Computed values

HSE06 predicts that triclinic OSe<sub>3</sub>Te (P1) has a calculated E<sub>g</sub> (direct) of 2.07 eV, a calculated SOC-corrected band gap of 1.98 eV and a calculated lowest direct bandgap including spin-orbit interaction of 2.05 eV. HSE06 gives trigonal F<sub>6</sub>K<sub>2</sub>Rh (P-3m1) a calculated E<sub>g</sub> (direct) of 2.36 eV.